When CdRh$_{2}$O$_{4}$ in I4$_{1}$/amd, tetragonal (in the MgRh$_{2}$O$_{4}$ lattice) is calculated with r2SCAN, the average nearest-neighbor distance is 2.019 Å and the average of the 4 shortest interatomic distances from the Cd site is 2.097 Å. When platinic oxide (PtO$_{2}$) in Fm$\bar{3}$m, cubic is calculated with r2SCAN, the average nearest-neighbor distance is 2.170 Å, the lattice constant a is 5.012 Å and the minimum nearest-neighbour distance for Pt is 2.170 Å.